Simulation summary

According to SevenNet-l3i5 (machine-learned potential), cubic CaHF in F-43m has an average volume per atom of 13.6 Å^3/atom.

According to SevenNet-0 (machine-learned potential), the tetragonal YScN2 (001) surface in I41/amd (7.0 Å film) has a surface energy per unit area of 1.08 J/m^2.